Calculated properties

niobium dioxide, 2D sheet | PBE | work function: 7.05 eV
MoSeTe [Pm], biaxially strained by +0.8% in the (001) plane | vdW-DF-C09 | direction-averaged hole mass mh (harmonic mean): 1.446 m0 | ΔE vs. the undeformed cell: 1.617 meV per atom | ⟨σ∥⟩ (tension positive): 1.339 GPa
ZrPtS4 [P2/m], +3% uniaxial strain along [010], other dimensions held | HSE03 | calculated Eg^dir: 1.579 eV
hexagonal GeSb4Te7 [P-3m1], +6.75% shear strain between [11-20] and [0001] | rev-vdW-DF2 | mean distance to the closest neighbouring atom: 2.995 angstrom | d_min(Sb–first shell): 2.992 angstrom | largest Sb–ligand distance in the first coordination shell: 3.202 angstrom